DFT results

Task: estimate the HSE result for the Mg_Hf–Y_Hf pair in m-hafnium oxide (remark: the host may rearrange around Mg_Hf–Y_Hf(+1)).
Answer: spin magnetic moment in the +1 charge state 2 μB

Task: estimate the HSE result for the O_N–N_i pair in w-aluminum nitride (remark: O_N–N_i(-2) has rearranged away from the named sites).
Answer: spin magnetic moment in the -2 charge state 0 μB